DFT results

r2SCAN run on Cu1 Nb1 Ni3 Pt1 (R3m) finished: mean atomic volume = 12.3 Å³ per atom
r2SCAN run on Ru3Ir2Ni (P3m1) finished: mean atomic volume = 13.3 Å³ per atom